DFT results

formula  symmetry  functional  T<sub>c</sub> (anisotropic Eliashberg + SOC) [K]
ThBi intermetallic  No. 225  anisotropic Eliashberg theory in PBEsol, with spin-orbit coupling  0.2
BaLa3Bi4  Pm-3m  anisotropic Eliashberg theory in PBEsol, with spin-orbit coupling  0.0
LiTl intermetallic  No. 221  anisotropic Eliashberg theory in PBEsol, with spin-orbit coupling  1.7
LiPb<sub>3</sub> intermetallic  No. 221  anisotropic Eliashberg theory in PBEsol, with spin-orbit coupling  5.9